r²SCAN gives Dy5Co2Ru (space group I4/mcm) a formation energy of -0.2 eV atom⁻¹. r2SCAN+rVV10 predicts that Hg4Se3S (space group P-4m2) has a formation energy of -0.2 eV atom⁻¹. r²SCAN gives HfNbB3 (space group Cmcm) a formation energy of -1.0 eV atom⁻¹. r2SCAN+U gives Sr15Ni16ZrO48 (space group P1) a formation energy of -1.9 eV atom⁻¹. rev-vdW-DF2 predicts that Ca2SeI2 (space group R-3m) has a formation energy of -1.8 eV atom⁻¹. r2SCAN+rVV10 gives Sr14Sn3As12 (space group R3) a formation energy of -1.2 eV atom⁻¹. HSE06 predicts that YAlN2 (space group Pmc21) has a formation energy of -1.4 eV atom⁻¹. r²SCAN predicts that Ra2As2O7 (space group P-1) has a formation energy of -2.2 eV atom⁻¹. r²SCAN gives Mo3Al2Si4 (space group C2) a formation energy of -0.4 eV atom⁻¹. r²SCAN predicts that Ac5Tc2O12 (space group C2/m) has a formation energy of -3.0 eV atom⁻¹. r2SCANh predicts that La7YAg8O16 (space group P-1) has a formation energy of -2.4 eV atom⁻¹. r2SCAN+rVV10 gives skutterudite Co2Ge3Se3 (no spin) a formation energy of -0.3 eV atom⁻¹. r²SCAN predicts that Ge2Te3 (space group P-3) has a formation energy of -0.1 eV atom⁻¹. r2SCAN+rVV10 gives Cu3GeO4 (space group Pmn21) a formation energy of -1.0 eV atom⁻¹. r²SCAN predicts that LaIn3S6 (space group P21/m) has a formation energy of -1.2 eV atom⁻¹. LDA gives Sc15In16VS48 (space group P1) a formation energy of -1.2 eV atom⁻¹. r2SCAN+rVV10 gives Cu2SnSeS2 (space group Cmc21) a formation energy of -0.4 eV atom⁻¹. r2SCAN+rVV10 gives La4S2I3 (space group P-3m1) a formation energy of -1.9 eV atom⁻¹. r²SCAN gives LiTi4O8 (space group Cm) a formation energy of -3.2 eV atom⁻¹. r²SCAN predicts that TiZn3Ga3 (space group R-3m) has a formation energy of -0.2 eV atom⁻¹. r²SCAN gives Sc2RhSn6 (space group Cmmm) a formation energy of -0.4 eV atom⁻¹. r²SCAN predicts that U2Ru12Si7 (space group P-6) has a formation energy of -0.6 eV atom⁻¹. PBEsol gives Y6Pd2Zn (space group Immm) a formation energy of -0.5 eV atom⁻¹. r2SCAN+rVV10 predicts that ZnHfF6 (space group R-3) has a formation energy of -3.5 eV atom⁻¹. r²SCAN gives Mg6ZrS8 (space group Fm-3m) a formation energy of -1.7 eV atom⁻¹. r2SCAN+rVV10 gives SrAgSn3 (space group I4mm) a formation energy of -0.4 eV atom⁻¹. r²SCAN gives BaTa2O6 (space group P4/m) a formation energy of -3.3 eV atom⁻¹. r²SCAN gives ScTe (space group P63/mmc) a formation energy of -1.3 eV atom⁻¹. r²SCAN predicts that Ba2MgAsP (space group C2/m) has a formation energy of -1.2 eV atom⁻¹. r2SCANh gives Ca7CdGe16O40 (space group Cm) a formation energy of -2.2 eV atom⁻¹. r²SCAN predicts that KGeON (space group Pca21) has a formation energy of -1.2 eV atom⁻¹. r²SCAN predicts that Rh2WO6 (space group P42/mnm) has a formation energy of -1.5 eV atom⁻¹.